Calculated properties

Within r²SCAN+rVV10, C₇H₅CuN₃O₂ (#62) is found to have a mean-field transition temperature T_MF of 66 K, a θ_CW of 66 K and a bandwidth of the spin-wave dispersion of 68 meV.